DFT results

Crystal	Symmetry	Theory	Result
AsLiSe2	P4/mmm	PET-MAD-S 1.6 (machine-learned potential)	shear modulus (Hill average) 30.84 GPa; Young's modulus (Hill average) 79.33 GPa; energy relative to the C2/m structure 141.6 meV/atom; Poisson's ratio (Hill average) 0.286; longitudinal speed of sound in a polycrystal 4.507 km/s; transverse speed of sound in a polycrystal 2.467 km/s
ordered Nb0.5Ta0.5N	P-3m1	MACE-MPA-0 (machine-learned potential)	shear modulus (Hill average) 166.1 GPa; Young's modulus (Hill average) 436.9 GPa; elastic constant C11 626.9 GPa; elastic constant C12 286.6 GPa; elastic constant C13 257.6 GPa; elastic constant C33 690.9 GPa
BaKNbO6Zr	F-43m	MACE-MPA-0 (machine-learned potential)	shear modulus (Hill average) 89.08 GPa; Young's modulus (Hill average) 224.3 GPa; elastic constant C11 300.6 GPa; elastic constant C12 82.16 GPa; elastic constant C44 77.69 GPa; Poisson's ratio (Hill average) 0.259
CrFeGeSi	P21	MACE-MPA-0 (machine-learned potential)	shear modulus (Hill average) 83.53 GPa; Young's modulus (Hill average) 206.0 GPa
ordered BaAl0.25Ga0.75SiH	P3m1	MACE-MPA-0 (machine-learned potential)	shear modulus (Hill average) 33.07 GPa; Young's modulus (Hill average) 81.11 GPa; elastic constant C11 104.2 GPa; elastic constant C12 30.94 GPa; elastic constant C13 28.10 GPa; elastic constant C33 70.09 GPa
ordered Sc0.5In0.5N	R-3m	MACE-MPA-0 (machine-learned potential)	shear modulus (Hill average) 102.3 GPa; Young's modulus (Hill average) 255.4 GPa; elastic constant C11 334.8 GPa; elastic constant C12 106.3 GPa; elastic constant C13 78.89 GPa; elastic constant C33 325.4 GPa
Au3Cu4	Imm2	PET-OMAD-S (machine-learned potential)	shear modulus (Hill average) 36.03 GPa; Young's modulus (Hill average) 100.3 GPa; Poisson's ratio (Hill average) 0.392; longitudinal speed of sound in a polycrystal 3.746 km/s; transverse speed of sound in a polycrystal 1.579 km/s; elastic Debye temperature 221.2 K
Ga3NP2	P3m1	r2SCAN+rVV10	shear modulus (Hill average) 59.30 GPa; Young's modulus (Hill average) 149.8 GPa; elastic constant C11 184.3 GPa; elastic constant C12 66.13 GPa; elastic constant C13 53.51 GPa; elastic constant C33 237.7 GPa
WCrN	P4/nmm	PET-OMat-S (machine-learned potential)	shear modulus (Hill average) 129.9 GPa; Young's modulus (Hill average) 341.8 GPa; elastic constant C11 474.2 GPa; elastic constant C12 365.4 GPa; elastic constant C13 158.0 GPa; elastic constant C33 498.6 GPa
Zn2SnSiO6	R3	rigid-ion Morse (force field)	shear modulus (Hill average) 95.82 GPa; Young's modulus (Hill average) 250.7 GPa; elastic constant C11 372.3 GPa; elastic constant C12 146.9 GPa; elastic constant C13 135.3 GPa; elastic constant C33 378.8 GPa
AlAsIn2P2	P3m1	GFN1-xTB (tight binding)	shear modulus (Hill average) 21.35 GPa; Young's modulus (Hill average) 57.50 GPa; elastic constant C11 95.57 GPa; elastic constant C12 48.88 GPa; elastic constant C13 41.60 GPa; elastic constant C33 107.2 GPa
Au2MgSe4Sn	C2/m	PET-OMAD-S (machine-learned potential)	shear modulus (Hill average) 15.03 GPa; Young's modulus (Hill average) 41.17 GPa; Poisson's ratio (Hill average) 0.370; longitudinal speed of sound in a polycrystal 3.081 km/s; transverse speed of sound in a polycrystal 1.401 km/s; elastic Debye temperature 165.1 K